1. dehydrated surface of amorphous SiO2 bearing strained, exposed Si centers and 1.4 free OH groups per square nanometer, MoCl5 adsorbed, 1.45 nm² cell: optB88-vdW//r2SCAN+rVV10 (remark: not checked against measurements; one patch of a glass that a learned potential made; the slab has a lower form) molecular adsorption energy (negative if bound) -1.01 eV